Computed values

r2SCAN gives a Ga atom (with a share of the trapped electrons; neighbours O at 1.87, 1.89 and 1.93 Å; nearest metal In at 2.60 Å; 3.46 Å from the defect) at interstitial H (charge -1; as a hydroxyl; nearest metals Ga at 2.4 Å, Ga at 2.4 Å, Ga at 2.5 Å, In at 2.7 Å and In at 2.9 Å) in amorphous In-Ga-Zn-O (In:Ga:Zn = 1:4:1) (remark: not checked against measurements; a learned potential made the glass; metals trap two of the electrons, and in HSE06 such forms are almost never as stable as charge +1; includes a lasting rearrangement of the glass; without the cell's charged background, about 0.2 eV higher per unit of positive charge; with the core hole its sign may differ) an initial-state Ga 1s binding-energy shift (relative to its element's mean in the defect-free film) of 0.12 eV and an initial-state Ga 1s binding-energy shift (relative to the same atom without the defect) of 0.00 eV.